Calculated properties

Crystal & Space group & Theory & Volume per atom [Å3/atom] \\
\hline
VSiO$_{2}$ & #166 & SevenNet-l3i5 (machine-learned potential) & 9.8 \\
InGa3As2Sb2 & R3m & HISS+SOC & 26.8 \\
TiPtIn & P63/mmc & PET-OMat-S (machine-learned potential) & 17.7 \\
V$_{6}$Mn$_{4}$CoPd & #139 & PET-OMat-S (machine-learned potential) & 12.4 \\